DFT (r2SCAN) run on VMnO4 (space group Pnc2, No. 30) finished: maximum magnetic moment on an individual atom = 3.02 μB, net magnetization = 0.81 T, magnitude of the spin polarisation P at the Fermi energy = 100 %, energy of the lowest non-ferromagnetic order relative to the ferromagnetic state = 34 meV per magnetic atom
r²SCAN+U run on sodium ferrate(V) (Na3FeO4) (space group C2/c, No. 15) finished: calculated density = 3.60 g/cm³
r²SCAN+U run on Mn5Cs8F24 (space group P4/mmm, No. 123) finished: maximum magnetic moment on an individual atom = 4.19 μB, net magnetization = 0.05 T, energy of the lowest non-ferromagnetic order relative to the ferromagnetic state = -10 meV per magnetic atom
DFT (r2SCAN) run on Mo2KO6 (space group P4/m, No. 83) finished: calculated density = 4.68 g/cm³, energy relative to competing phases = 12 meV atom⁻¹, cohesive energy (E_coh) = 5.43 eV per atom, DOS(E_F) = 0.15 per eV per atom
r²SCAN+rVV10 run on thorium(IV) selenide (ThSe2) (space group P-62m, No. 189) finished: shear modulus G = 38 GPa, E-modulus = 100 GPa
r²SCAN+D4 run on HS2O3Cl3 (space group P1) finished: volume = 19.6 Å3/atom
DFT (r2SCAN) run on Tb3ScS6 (space group C2) (remark: 4f moments left out) finished: total magnetic moment per atom = 0.00 μB/atom
hybrid DFT (HSE06) run on Zn3LuN3 (space group P63/mmc, No. 194) finished: computed band-gap energy = 1.66 eV
DFT (LDA) run on Bi2InK (space group I4/mmm, No. 139) finished: calculated density = 7.68 g/cm³, DOS(E_F) = 0.273 per eV per atom
DFT-PBEsol run on vanadium(II) oxide (VO) (space group Pmmn, No. 59), compare: mixture finished: band gap calculated with the PBEsol functional = 0.29 eV
DFT-PBE run on Be2Pt3Tb (space group P6/mmm, No. 191) finished: E_f = -0.98 eV per atom
r²SCAN+rVV10 run on Fe2TeO6 (space group P42/mnm) finished: total magnetic moment per atom = 0.00 μB/atom